Simulation summary

Calculations on Mg14CuZn (space group P-6m2) with r2SCAN yield a plasma frequency of 5.89 eV, a rms Fermi velocity of 9.14 ×10⁵ m/s, a resistivity times mean free path of 13.8 ×10⁻¹⁶ Ω m², a lowest plasma frequency of 5.74 eV, a highest plasma frequency of 6.18 eV and a resistivity times mean free path along best axis of 13.0 ×10⁻¹⁶ Ω m². With r2SCAN, we obtain for Ti4CuGaN2 (space group P-6m2) a plasma frequency of 3.22 eV, a rms Fermi velocity of 2.93 ×10⁵ m/s, a resistivity times mean free path of 15.3 ×10⁻¹⁶ Ω m², a lowest plasma frequency of 2.52 eV, a highest plasma frequency of 3.51 eV and a resistivity times mean free path along best axis of 13.6 ×10⁻¹⁶ Ω m². With r2SCAN, we obtain for Sc12Co6Te (space group Im-3) a plasma frequency of 2.01 eV, a rms Fermi velocity of 2.27 ×10⁵ m/s, a resistivity times mean free path of 31.6 ×10⁻¹⁶ Ω m² and a spin polarisation of current of -18 %. Calculations on Ni4ZnAl3 (space group P4/mmm) with r2SCAN yield a plasma frequency of 6.22 eV, a rms Fermi velocity of 6.32 ×10⁵ m/s, a resistivity times mean free path of 8.30 ×10⁻¹⁶ Ω m², a lowest plasma frequency of 5.62 eV, a highest plasma frequency of 6.51 eV and a resistivity times mean free path along best axis of 7.50 ×10⁻¹⁶ Ω m².